First-principles data

r²SCAN predicts that a Zn atom (bonded to 5 O; 3.94 Å from the defect) at interstitial H (charge -1; as a hydroxyl; nearest metals Ga at 2.5 Å, Zn at 2.7 Å, In at 3.0 Å, In at 3.2 Å and Zn at 3.6 Å) in amorphous form of InGaZnO4 (remark: such values missed their lab check; a learned potential made the glass; metals trap two of the electrons, and in HSE06 such forms are almost never as stable as charge +1; includes a lasting rearrangement of the glass) has a ⁶⁷Zn quadrupolar coupling constant C_Q of 22.4 MHz and a η (EFG) of 0.73.
LAK on r2SCAN geometries gives a Zn atom (bonded to 3 O; to 4 O without the defect; 3.55 Å from the defect) at an O vacancy holding one H (charge +1; as H on metal; the missing O was bonded to 2 In and 2 Zn; nearest metals Zn at 2.0 Å, In at 2.2 Å, Zn at 2.2 Å, In at 2.3 Å and Ga at 3.7 Å) in amorphous In-Ga-Zn oxide (In:Ga:Zn = 5:1:6) (remark: such values missed their lab check; a learned potential made the glass) a ⁶⁷Zn quadrupolar coupling constant C_Q of 51.6 MHz.
HSE06 on r2SCAN geometries gives a Zn atom (bonded to 4 O; 3.79 Å from the defect) at an O vacancy (charge 0; the missing O was bonded to 4 Zn; nearest metals Zn at 1.6 Å, Zn at 1.7 Å, Zn at 1.8 Å, Zn at 1.9 Å and Zn at 2.7 Å) in amorphous In-Ga-Zn oxide (In:Ga:Zn = 1:3:6) (remark: such values missed their lab check; a learned potential made the glass) a ⁶⁷Zn quadrupolar coupling constant C_Q of -18.1 MHz.
r²SCAN gives a Zn atom (bonded to 5 O; 3.33 Å from the defect) at interstitial H (charge -1; as a hydroxyl; nearest metals Zn at 2.3 Å, Zn at 2.4 Å, Zn at 2.5 Å, Zn at 2.7 Å and Zn at 2.9 Å) in amorphous In-Zn-O with In:Zn = 1:3 (remark: such values missed their lab check; a learned potential made the glass; it may ionize in a larger cell; metals trap two of the electrons, and in HSE06 such forms are almost never as stable as charge +1; includes a lasting rearrangement of the glass) a ⁶⁷Zn quadrupolar coupling constant C_Q of 26.7 MHz and a η (EFG) of 0.24.
LAK on r2SCAN geometries predicts that a Zn atom (bonded to 4 O; 2.48 Å from the defect) at interstitial H (charge -1; as a hydroxyl; nearest metals Zn at 2.5 Å, Zn at 2.5 Å, Zn at 2.5 Å, Ga at 3.2 Å and Ga at 3.2 Å) in amorphous In-Ga-Zn oxide (In:Ga:Zn = 1:2:1) (remark: such values missed their lab check; a learned potential made the glass; metals trap two of the electrons, and in HSE06 such forms are almost never as stable as charge +1; includes a lasting rearrangement of the glass) has a ⁶⁷Zn quadrupolar coupling constant C_Q of -23.5 MHz.
HSE06 on r2SCAN geometries predicts that a Zn atom (neighbours O at 1.91, 2.05, 2.05 and 2.07 Å; nearest metal Ga at 2.68 Å; 2.16 Å from the defect) at an O vacancy (charge +2; the missing O was bonded to 4 Zn; nearest metals Zn at 2.0 Å, Zn at 2.1 Å, Zn at 2.2 Å, Zn at 2.8 Å and Zn at 3.3 Å) in amorphous oxide with a metal composition of In:Ga:Zn = 1:1:4 (remark: such values missed their lab check; a learned potential made the glass) has a ⁶⁷Zn quadrupolar coupling constant C_Q of 19.3 MHz and a η (EFG) of 0.89.
HSE06 on r2SCAN geometries predicts that a Zn atom (bonded to 4 O at 1.91 to 1.99 Å) in amorphous oxide with a metal composition of In:Ga:Zn = 2:1:2 (defect-free quenched configuration #2) (remark: such values missed their lab check; a learned potential made the glass) has a ⁶⁷Zn quadrupolar coupling constant C_Q of -16.9 MHz.
r²SCAN gives a Zn atom (bonded to 4 O; 3.52 Å from the defect) at interstitial H (charge -1; as H on metal; nearest metals Ga at 1.6 Å, Ga at 2.0 Å, Zn at 2.6 Å, Zn at 3.1 Å and In at 3.3 Å) in amorphous In-Ga-Zn oxide (In:Ga:Zn = 2:1:3) (remark: such values missed their lab check; a learned potential made the glass; usually not the lowest form at this charge) a ⁶⁷Zn quadrupolar coupling constant C_Q of -22.9 MHz and a η (EFG) of 0.73.
HSE06 on r2SCAN geometries predicts that a Zn atom (bonded to 4 O; 3.96 Å from the defect) at interstitial H (charge +1; as a hydroxyl; nearest metals In at 2.6 Å, Ga at 2.6 Å, In at 2.6 Å, Ga at 2.6 Å and In at 2.9 Å) in amorphous oxide with a metal composition of In:Ga:Zn = 2:1:1 (remark: such values missed their lab check; a learned potential made the glass; includes a lasting rearrangement of the glass) has a ⁶⁷Zn quadrupolar coupling constant C_Q of 29.2 MHz.
r2SCAN with semicore states gives a Zn atom (bonded to 4 O at 1.94 to 2.03 Å) in amorphous Ga-Zn-O with Ga:Zn = 2:1 (defect-free quenched configuration #2) (remark: such values missed their lab check; a learned potential made the glass) a ⁶⁷Zn quadrupolar coupling constant C_Q of 29.4 MHz.
r²SCAN gives a Zn atom (bonded to 4 O at 1.95 to 2.03 Å) in amorphous In-Zn oxide (In:Zn = 1:1) (defect-free, quenched sample 1) (remark: such values missed their lab check; a learned potential made the glass) a ⁶⁷Zn quadrupolar coupling constant C_Q of -10.6 MHz and a η (EFG) of 0.74.
HSE06 on r2SCAN geometries predicts that a Zn atom (bonded to 4 O; 2.44 Å from the defect) at interstitial H (charge +1; as a hydroxyl; nearest metals Zn at 2.4 Å, Zn at 2.5 Å, Zn at 2.5 Å, Zn at 2.6 Å and Zn at 2.6 Å) in amorphous Ga-Zn-O with Ga:Zn = 1:5 (remark: such values missed their lab check; a learned potential made the glass) has a ⁶⁷Zn quadrupolar coupling constant C_Q of -19.2 MHz.
r²SCAN predicts that a Zn atom (bonded to 4 O; 2.58 Å from the defect) at interstitial H (charge +1; as a hydroxyl; nearest metals Ga at 2.4 Å, Zn at 2.6 Å, In at 2.6 Å, Ga at 2.7 Å and Zn at 2.9 Å) in amorphous oxide with a metal composition of In:Ga:Zn = 1:3:2 (remark: such values missed their lab check; a learned potential made the glass) has a ⁶⁷Zn quadrupolar coupling constant C_Q of -24.7 MHz and a η (EFG) of 0.77.
LAK on r2SCAN geometries gives a Zn atom (bonded to 5 O; 3.60 Å from the defect) at an O vacancy (charge 0; the missing O was bonded to 2 In and 2 Zn; nearest metals Zn at 1.7 Å, In at 1.7 Å, In at 2.3 Å, Zn at 3.0 Å and Ga at 3.5 Å) in amorphous In-Ga-Zn oxide (In:Ga:Zn = 1:1:2) (remark: such values missed their lab check; a learned potential made the glass; the structure isn't a minimum in HSE06) a ⁶⁷Zn quadrupolar coupling constant C_Q of 9.6 MHz.